At the binary-encounter-Bethe (BEB) theory on Hartree-Fock orbitals with an ωB97M-V threshold level, gaseous IrOBr2 (name: dibromooxoiridium) (remark: not checked against measurements; its ionization threshold is unsure; Hartree-Fock's electronic state may differ from DFT's) shows an electron-impact ionization rate coefficient (Maxwellian electrons, kT = 2 eV) of 2.5e-16 m³/s, an electron-impact ionization rate coefficient (Maxwellian electrons, kT = 3 eV) of 2.3e-15 m³/s, an electron-impact ionization rate coefficient (Maxwellian electrons, kT = 5 eV) of 1.6e-14 m³/s and an electron-impact ionization rate coefficient (Maxwellian electrons, kT = 10 eV) of 8.8e-14 m³/s.

At the binary-encounter-Bethe (BEB) theory on Hartree-Fock orbitals with an ωB97M-V threshold level, gaseous TaH2F (name: fluorodihydridotantalum) (remark: not checked against measurements; Hartree-Fock's electronic state may differ from DFT's) shows an electron-impact ionization rate coefficient (Maxwellian electrons, kT = 2 eV) of 4.3e-16 m³/s, an electron-impact ionization rate coefficient (Maxwellian electrons, kT = 3 eV) of 2.6e-15 m³/s, an electron-impact ionization rate coefficient (Maxwellian electrons, kT = 5 eV) of 1.3e-14 m³/s and an electron-impact ionization rate coefficient (Maxwellian electrons, kT = 10 eV) of 5.8e-14 m³/s.